compound	space group	case	theory	result
monoclinic AgMn15Sr8Sb16	Cm, No. 8	-	r2SCAN+rVV10	largest atomic moment 4.26 μB; magnetisation 0.05 T; size of the spin polarisation at Fermi level 6 %; lead of parallel spins over the best other order -198 meV per magnetic atom
rhombohedral BiHgAs	R3m, No. 160	without spin polarization	r2SCAN+rVV10	formation energy 0.1 eV per atom